Pd2Si (P-62m, #189), free-standing 0.32 nm thick (11-20) film, thickness: 5 atomic layers, non-equivalent faces, top termination: Pd, cut 0.44 Å above the next Pd layer
functional: r2SCAN
remark: not checked against measurements
energy per atom relative to the bulk crystal at 0 K: 0.853 eV per atom
energy relative to bulk, normalised to the nominal surface area (T = 0 K): 1.56 J/m2

zinc-blende SiGe (F-43m), B on Ge's site next to a vacancy of Si, an ordered alloy, net spin 0 μB at charge +1 and 1 μB at charge 0
functional: HISS
remark: this method missed its lab check
(+1/0) donor level above the valence band: 0.28 eV
(+1/0) donor level below the conduction band: 1.07 eV

isolated neutral F–Nb atom pair, unrestricted formalism, lowest electronic state obtained
functional: scalar-relativistic PBE0
remark: unlike r2SCAN's
twice the total spin projection (2S_z) at 0.7 Å: 0.00
twice the total spin projection (2S_z) at 1.1 Å: 2
twice the total spin projection (2S_z) at 1.2 Å: 2
twice the total spin projection (2S_z) at 1.5 Å: 2

β-Ga2O3 (C2/m, #12), vacancy-assisted diffusion of substitutional fluorine on oxygen sites, path: the lowest for long-range travel along one line, charge +3
functional: PBEsol
remark: the pair may not be bound; a rival form or path lies close; not checked against measurements
minimum eigenvalue of ΔPij = Pij(saddle) − ⟨Pij(ground state)⟩, averaged over orientations, P being the elastic dipole tensor (positive for expansion): -10.5 eV
intermediate principal value of the saddle-point elastic dipole tensor relative to the orientation-averaged ground state (positive = expansive): 0.7 eV
highest principal value of the activation elastic dipole tensor (saddle point minus orientation-averaged ground state, positive for expansion): 3.4 eV

amorphous In-Ga-Zn oxide (In:Ga:Zn = 1:3:6), O atom (bonded to 1 Ga and 4 Zn; 3.95 Å from the defect) at an O vacancy holding one H (charge +1; as H on metal; the missing O was bonded to 1 Ga and 3 Zn; nearest metals Zn at 1.8 Å, Zn at 1.9 Å, Zn at 2.3 Å, Ga at 2.8 Å and Zn at 3.3 Å)
functional: LAK on r²SCAN geometries
remark: such values missed their lab check; a learned potential made the glass
oxygen-17 quadrupolar coupling C_Q: -2.58 MHz

Li/Sc co-substituted wurtzite ZnO with cation-site fractions of 4.17% Li and 4.17% Sc, cell and ions relaxed to zero stress, single Zn44Li2Sc2O48 SQS cell
functional: r²SCAN+rVV10
mean Born effective charge of Zn, ⊥ c: 2.07 e
Z*33(Zn), mean, with axis 3 along c: 2.12 e
mean Born effective charge of Li, ⊥ c: 1.04 e
Z*33(Li), mean, with axis 3 along c: 1.08 e
mean Born effective charge of Sc, ⊥ c: 3.16 e
Z*33(Sc), mean, with axis 3 along c: 3.36 e

the reaction SiH2Cl* → SiHCl* + H* on Si-terminated NiSi2(111)
functional: harmonic transition-state theory on RPBE//rev-vdW-DF2
log10 of the forward rate coefficient in s⁻¹ at 200 °C: 4.5
log10 of the forward rate coefficient in s⁻¹ at 300 °C: 5.8
log10 of the forward rate coefficient in s⁻¹ at 400 °C: 6.8
log₁₀(k_−1/s⁻¹), reverse step, per site with θ = 1 for each reacting adsorbate, T = 300 °C: 6.4

N on O's site in amorphous In-Ga-Zn oxide (In:Ga:Zn = 5:1:3), at an O site originally bonded to Zn at 1.90 Å, Zn at 2.10 Å, In at 2.11 Å, In at 2.15 Å
functional: HSE06
remark: a learned potential made the glass; not checked against measurements, and a related check on crystals missed; a single hole may be bound too weakly; one site in one model
effective correlation energy U_eff: -0.13 eV

zincblende SiC, interstitial arsenic (As_i) diffusion, path: the lowest for long-range travel, charge +1
functional: HSE06
remark: a change of spin could lower the barrier; a rival form or path lies close; not checked against measurements
migration volume (positive if pressure raises the barrier): -6.2 Å^3
dE_m/dε for in-plane biaxial strain, (001) plane (ε > 0 in tension, min. over orientations): 65 meV/%
maximum ∂Em/∂ε_biax over orientations, (001) plane, tensile strain positive: 170 meV/%
minimum strain derivative of the migration barrier over orientations, uniaxial stress along [110] (tensile strain positive): -54 meV/%
maximum strain derivative of the migration barrier over orientations, uniaxial stress along [110] (tensile strain positive): 175 meV/%

P21/c HfO2 with 25% of the cations replaced by Zr, cell and ions relaxed to zero stress, single Hf24Zr8O64 SQS cell
functional: r²SCAN+rVV10
β: 99.2 degrees
volume per cation: 34.44 Å^3

a-In-Ga-O (cation ratio In:Ga = 3:1), In atom (neighbours O at 2.08, 2.11, 2.16, 2.17 and 2.30 Å; nearest metal In at 3.33 Å; 2.34 Å from the defect) at an O vacancy (charge +1; the missing O was bonded to 3 In; nearest metals In at 2.1 Å, In at 2.3 Å, In at 2.4 Å, In at 2.8 Å and Ga at 3.7 Å)
functional: LAK on r²SCAN geometries
remark: not checked against measurements; a learned potential made the glass; it may ionize in a larger cell; the isotropic part lacks core polarization; this form is never the stable one in HSE06
isotropic part of the ¹¹⁵In hyperfine tensor: 577 MHz
¹¹⁵In A-tensor principal value (smallest by absolute value): 549 MHz
¹¹⁵In A-tensor principal value (middle by absolute value): 554 MHz
strongest principal hyperfine coupling to the indium-115 nucleus: 627 MHz

YAl3N4 (Cm), Ge on Al's site, an ordered alloy, on the 2a site with 4 N neighbours at a mean 1.96 Å
functional: HSE06
remark: the host's gap may be too narrow; this method missed its lab check
(+1/-1) transition level above the valence band: 2.91 eV
(+1/-1) transition level below the conduction band: 0.83 eV

M-phase (P21/c) HfO2 (111) film with 5 layers of metal ions and vacuum on both sides, after adsorption of 2 H2O per 49 Å² on each of the two surfaces
functional: one-shot HSE06 on r²SCAN+rVV10 orbitals and geometries
remark: not checked against measurements; sensitive to the arrangement of H
change in ionization potential relative to the bare film (from the bulk VBM, averaged over both surfaces): -0.50 eV

Al(110) slab, initially bare, with Br surface coverage of 6.7 atoms per square nanometre, removal of one surface atom as AlBr3(g), in-plane supercell area: 0.90 nm2
functional: RPBE//r²SCAN+rVV10
remark: not checked against measurements; an upper bound
E_removal (easiest site found, any ligands from the surface): 0.51 eV

polar dissociation of an isolated AlH3(AsH3) molecule to AlH2(AsH3)⁺ and H⁻ by electron impact
functional: PBE0-D3(BJ)//ωB97X-D3(BJ)
remark: not checked against measurements
Eth (thermochemical, 0 K): 8.84 eV

t-HfO2:La (P42/nmc) with 6.25% La on the cation sublattice and 1.56% charge-compensating V_O on the O sublattice, Hf30La2O63 SQS supercell, one configuration, matched to the polar phase's (001) plane at -2% biaxial strain, own lowest-energy orientation
functional: r²SCAN+rVV10
remark: not checked against measurements; the tetragonal cell is distorted, and is tetragonal only on average
shortest edge length of the pseudo-cubic unit cell: 4.943 angstrom
intermediate edge length of the pseudocubic cell: 5.158 angstrom
largest pseudocubic lattice parameter: 5.231 angstrom